Within r2SCAN-D4/SMD//B3LYP-D4, HF2⁻-mediated Si–O bond breaking with NH4⁺ participation in the SiO2 model compound Si(OH)F2-OSiH3 in water (1 M pre-complexed etchant, +3 explicit H2O, associative route) (remark: this method missed its lab check) is found to have an activation free energy at 25 °C (largest rise from the reactants or any earlier minimum) of 36.8 kJ/mol and a lg(k/s⁻¹) per bond from Eyring theory at 25 °C and c(preassociated etchant) = 1 mol/L of 6.3.